Compound  System  Functional  Remark  Highest energy on the proposed pathway, relative to the vapor-phase reactant [eV]
reaction Ni(Me-amd)2* → Ni(Me-amd)* + Me-amd* on Al/Ni-terminated NiAl(110) precovered with 12.2 Al per nm²  1.64 nm² cell, Me-amd: N,N'-dimethylacetamidinate  optB88-vdW//rev-vdW-DF2  the same calculation in rev-vdW-DF2 missed its lab check on clean surfaces' barriers; the barrier may be far too high, as the top wasn't joined to the reactant; no saddle, as the path falls straight to the products; further bonds break past the saddle  -4.21
reaction Al(C2H5)2(Cp)* → Al(C2H5)(Cp)* + C2H5* on Al-terminated Ni2Al3(10-11)  -  rev-vdW-DF2  this method missed its lab check; no saddle was found on the path  -1.81
NbI5* → NbI4* + I* on Cl-precovered, Si-terminated NbSi2(10-12) (7.8 Cl/nm²)  slab cell with a surface area of 1.53 nm²  r2SCAN+rVV10//rev-vdW-DF2  the same calculation in rev-vdW-DF2 missed its lab check on clean surfaces' barriers; the layer has a lower arrangement that the search missed; the surface itself rearranges; counts from the reactant's rearranged layer; the top may be too high, as its layer is in a higher form than the reactant's; any barrier to entering the layer is left out; no saddle, as the path falls straight to the products; the top lies below the separated reactants or products  -0.72
PtF6* scission to PtF5* + F* on Si-terminated PtSi (011) (axis convention b < a < c) precovered by 5.7 Cl nm⁻²  slab cell with a surface area of 1.58 nm²  RPBE//rev-vdW-DF2  the surface itself rearranges; the layer rearranges into a higher form than its reference, and a lower one may exist; any barrier to entering the layer is left out; no saddle, as the path falls straight to the products; further bonds break past the saddle  -2.52
MoCl4* dissociation to MoCl3* + Cl* over Cl-precovered (8.1 nm⁻²), Si-terminated tetragonal MoSi2(112)  slab cell with a surface area of 1.24 nm²  RPBE//rev-vdW-DF2  the layer has a lower arrangement that the search missed; the surface itself rearranges; may include a further rebuilding of the surface; no saddle, and the path may rise further  4.38
the reaction SiCl3N(C(CH3)(NCH3))(CH3)* → SiCl2N(C(CH3)(NCH3))(CH3)* + Cl* on Sc/Si-terminated ScSi(010) (axes c < a < b)  -  rev-vdW-DF2  this method missed its lab check; no saddle, as the path falls straight to the products; a reactant or product has no intact minimum  -1.87